First-principles data

Crystal  Space group  Case  Method  Remark  Result
Cu native-oxide surrogate, Cu2O(100) with 5.6 bridging OH per square nanometer  -  tetrakis(dimethylamido)molybdenum adsorbed, 1.43 nm² periodic slab model  transition-state theory on r2SCAN+rVV10  not checked against measurements  Arrhenius desorption activation energy of the intact molecule at 250 °C 1.04 eV; log10 A (s⁻¹), molecular desorption, 250 °C 18.1; log10 of the first-order rate constant for molecular desorption in s⁻¹ at 150 °C 5.8; log10 of the first-order rate constant for molecular desorption in s⁻¹ at 250 °C 8.1; log10 of the first-order rate constant for molecular desorption in s⁻¹ at 350 °C 9.7; log10 of the first-order rate constant for molecular desorption in s⁻¹ at 450 °C 10.9
melt-quenched amorphous InGaZnO4 (quench rate 3 K/ps)  -  O atom (bonded to 2 In and 1 Ga; 2.89 Å from the defect) at an O vacancy holding two H (charge +2; as one H on metal and a hydroxyl; the missing O was bonded to 2 In and 1 Zn; nearest metals In at 2.1 Å, Zn at 2.1 Å, In at 2.2 Å, Ga at 2.9 Å and Zn at 3.4 Å)  HSE06 on r2SCAN geometries  such values missed their lab check; a learned potential made the glass  ¹⁷O NMR quadrupolar coupling parameter C_Q 5.29 MHz
tetragonal (P42/nmc) ZrO2 with Y on 6.25% of the cation sites and F on 3.12% of the anion sites  -  stress-free, one quasi-random Zr30Y2O62F2 cell  r2SCAN  the same calculation in r2SCAN+rVV10 missed its lab check  average clamped static dielectric constant 57.4; smallest eigenvalue of the static ε_r tensor at zero strain change 18.8; intermediate principal component of the static permittivity tensor (clamped) 73.3; highest principal component of the static clamped-strain permittivity 80.1
reaction GeH(GeH3)F-GeH3 + HF2⁻ (Ge-Ge cleavage, aqueous, Ge cluster model)  -  with 3 extra explicit water molecules and 1 M etchant, via an associative route  PBE0-D3(BJ)/SMD//B3LYP-D4  this method missed its lab check; no saddle was found, so a constrained structure stands in for it  relative Gibbs energy of TS1 (Ge-F formation, 25 °C, separated reactants taken as zero) 43.4 kJ mol⁻¹; Gibbs energy change from the separated reactants to transition state 2 (Ge–Ge bond scission) at 25 °C 139.5 kJ mol⁻¹
bare W(110)  -  MoCl5 adsorbed on a full inhibitor layer of 1-hexene (bound by BuCHCH2 → C6H11* + ½ H2; 3.4 per nm²), 1.48 nm² cell, gas at 10 Pa  transition-state theory on r2SCAN+rVV10  not checked against measurements; it binds more strongly between the inhibitors; the adsorbed precursor is ionized, so this holds only at about one per cell; with estimated vibrations  log10(θ) at adsorption-desorption equilibrium for the intact molecule, 400 °C, reactions ignored 0.0
the reaction TaI5* + SiCl3* → TaI4* + SiCl3I* on Si-terminated TaSi2(10-12)  -  -  RPBE//rev-vdW-DF2  the barrier may be far too high, as the path may not begin at the reactant's lowest pose; only an estimate, as no saddle converged; further bonds break past the saddle  E_a relative to separately adsorbed reactants 1.15 eV
CHNH2(ads) → CNH2(ads) + H(ads) on the Ru(10-11) surface  -  -  harmonic transition-state theory on rev-vdW-DF2  this method missed its lab check on barriers  log10(k_f/s⁻¹) at 200 °C 10.3; log10(k_f/s⁻¹) at 300 °C 10.9; log10(k_f/s⁻¹) at 400 °C 11.3; log10 of the reverse rate constant in s⁻¹ at 300 °C, per site at unit coverages 3.7
β-trisilicon tetranitride  -  defect pair of Si-site B and a N-site vacancy (B_Si–V_N), charge +1, spin 1/2, on the N site with 3 Si at a mean 1.73 Å, about Cs symmetry, nucleus: Si with 3 N at 1.69 to 1.70 Å, with the most spin, mean of 2 alike  PBEsol on HSE06 geometries  this charge is never the stable one; the isotropic part lacks core polarization  A_iso(²⁹Si) -226 MHz; anisotropic HF interaction constant b for ²⁹Si (defined by A∥ = a + 2b) -23.1 MHz
the Σ3 (771)/(113)[1-10] asymmetric tilt grain boundary in diamond-cubic Ge  -  -  r2SCAN  from thin grains and few k-points, so it can be tenths of an eV off; the two grains' band edges are offset, which narrows the gap; a lower structure may exist  calculated Eg 0.27 eV
gas-phase reaction TaBr5 + H2S → TaBr4(SH) + HBr  -  -  transition-state theory on ωB97M(2)//PBE0-D3(BJ)  not checked against measurements; the barrier from the reactants' complex may be much higher  log10(k_obs/s⁻¹) under pseudo-first-order conditions, 100 Pa co-reactant, 200 °C -0.9; log10(k_obs/s⁻¹) under pseudo-first-order conditions, 100 Pa co-reactant, 300 °C -0.3; log10(k_obs/s⁻¹) under pseudo-first-order conditions, 100 Pa co-reactant, 400 °C 0.1
a (110) superlattice of perovskite SrTiO3 and BaZrO3  -  2 and 2 cation planes in turn, stress-free, space group P2, pseudocubic axes a ≤ b  r2SCAN+rVV10  not checked against measurements; its symmetry isn't settled  lattice parameter along the a axis 4.031 angstrom; b 4.037 angstrom; lattice parameter c 4.130 angstrom; volume per formula unit 67.20 Å^3; mean octahedron–anion–octahedron bond angle 172.4 deg
elemental silicon-I  -  defect pair of a substitutional In atom and Fe in an interstitial position (In_Si–Fe_i), charge 0, spin 3/2, about C2v symmetry, nucleus: Si with 4 Si at 2.35 to 2.36 Å, 5.95 Å from the atom with the most spin, mean of 2 alike  PBEsol on HSE06 geometries  the isotropic part lacks core polarization  A_iso(²⁹Si) -4.91 MHz; anisotropic HF interaction constant b for ²⁹Si (defined by A∥ = a + 2b) -0.92 MHz
baddeleyite (zirconium(IV) oxide)  -  Zr-site Re (Re_Zr), total magnetic moment 3 μB for q = 0 and 2 μB for q = -1  DD-r2SCAN  such values missed their lab check  vertical emission energy for radiative electron capture at charge state 0 0.16 eV; Franck-Condon photoionization energy for electron release from charge -1 1.78 eV
H_i defect in an MIM stack, Ru(0001)/a-Al2O3/Ru(0001)  -  d = 1.1 Å from the electrode's outermost plane, interface 1, 10.5×10¹³ cm^-2  LAK  one site in one model; not checked against measurements  ΔE_f at the gate-electrode Fermi level, H2 molecules as reference -0.55 eV
Ca2Ni3Ge2  Pmma, no. 51  r2SCAN-relaxed structure, b < c < a  LAK + Boltzmann transport with a constant mean free path  the same calculation in r2SCAN missed its lab check; so anisotropic that a polycrystal's value can lie far from the mean  initial slope dρ_H/dB of the ordinary Hall resistivity for B ∥ a at 295 K (negative if electron-like) -4.04 ×10⁻¹⁰ m³/C; 295 K ordinary Hall coeff. (low field, B along b, − for electrons, + for holes) 7.43 ×10⁻¹⁰ m³/C; ordinary weak-field Hall coefficient at 295 K with the field along the c axis (negative for electron-like carriers) 2.09 ×10⁻¹⁰ m³/C; direction-averaged ordinary low-field Hall coefficient R_H at 295 K (negative for electrons) 1.83 ×10⁻¹⁰ m³/C
WFCl⁺ formation from gas-phase WF2Cl (e⁻ + WF2Cl → WFCl⁺ + F + 2e⁻)  -  -  r2SCAN-D4//ωB97X-D3(BJ)  not checked against measurements  thermochemical threshold E_th(0 K) 13.81 eV
calcium difluoride  Fm-3m, no. 225  defect pair of a Ca-site vacancy and H in an interstitial position (V_Ca–H_i), charge state -1  r2SCAN  -  Bader atomic charge at a single F site (distance to defect centre: 1.5 Å) -0.81 e; Bader atomic charge at a single F site (distance to defect centre: 1.6 Å) -0.81 e; mean QTAIM charge q(F) of 4 atoms 2.7 Å from the centre of the defect -0.83 e; Bader atomic charge at a single Ca site (distance to defect centre: 3.2 Å) 1.68 e; mean QTAIM charge q(F) of 2 atoms 3.2 Å from the centre of the defect -0.83 e; mean QTAIM charge q(Ca) of 2 atoms 3.5 Å from the centre of the defect 1.69 e
clean Pt(111) surface  -  reaction HfCp2Me2 → Hf(C5H5)Me2* + C5H5* (HfCp2Me2 = bis(cyclopentadienyl)dimethylhafnium), 1.07 nm² periodic slab model  rev-vdW-DF2//r2SCAN+rVV10  r2SCAN+rVV10 missed its lab check on barriers; a higher saddle may lie on the way; its electronic state is in doubt  ΔE_TS (vs. separated reactants) -1.53 eV
a 4-layer stack of WS2 in AbA BcB CaC BcB stacking  -  sites lettered from the bottom, anions in capitals  rev-vdW-DF2  not checked against measurements  V_2 − V_1 (mean electrostatic potential at each layer's atoms, layers numbered from the bottom) -52.2 mV; V_3 − V_2 (mean electrostatic potential at each layer's atoms, layers numbered from the bottom) -60.3 mV; V_4 − V_3 (mean electrostatic potential at each layer's atoms, layers numbered from the bottom) 51.4 mV
aqueous conversion of [CoF2(H2O)4]⁺ (octahedral, singlet) to [CoF2(H2O)4]⁺ (octahedral, quintet)  -  -  ωB97M-V/SMD//B3LYP-D4 with no outer waters  not checked against measurements  standard Gibbs energy change at 25 °C -7.5 kJ mol⁻¹
BF3 precursor or reactant on a fluorinated hexagonal wurtzite ZnO(10-10) surface with 11.9 fluorine atoms per nm²  -  associative (non-dissociative) adsorption at 0.75 nm⁻²  RPBE-D3//r2SCAN+rVV10  not checked against measurements; the surface is metastable, as it has a lower form  electronic adsorption energy ΔE_ads, exothermic negative -0.44 eV
gaseous SnEt3Cl  -  name: chlorotriethyltin  binary-encounter-Bethe (BEB) theory on Hartree-Fock orbitals with an ωB97M-V threshold  not checked against measurements  Maxwellian electron-impact ionization rate coefficient at T_e = 2 eV 5.9e-16 m³/s; Maxwellian electron-impact ionization rate coefficient at T_e = 3 eV 4.8e-15 m³/s; Maxwellian electron-impact ionization rate coefficient at T_e = 5 eV 3.1e-14 m³/s; Maxwellian electron-impact ionization rate coefficient at T_e = 10 eV 1.7e-13 m³/s
fully dehydroxylated, siloxane-bridged α-quartz SiO2(0001) following uptake of 4.9 HF/nm² on the clean surface  -  in-plane supercell area: 1.44 nm2  r2SCAN+rVV10  a rebuilt layer, which a real surface needn't reach; from a provisional projection  mean F-Si ICOHP for added F bonded to 1 Si -9.02 eV; ICOBI-derived mean bond order of F–Si bonds formed by added F having 1 Si in the first coordination shell 0.67
wurtzite aluminium nitride  P6_3mc, no. 186  N-site As (As_N), charge +3, spin 1/2, about C1 symmetry, nucleus: Al with 3 N at 1.82 to 1.85 Å and 1 As at 2.51 Å, 2.51 Å from the atom with the most spin  PBEsol on HSE06 geometries  the isotropic part lacks core polarization  ²⁷Al isotropic hyperfine coupling constant 5.26 MHz; ²⁷Al anisotropic hyperfine constant b (A∥ = a + 2b) 5.63 MHz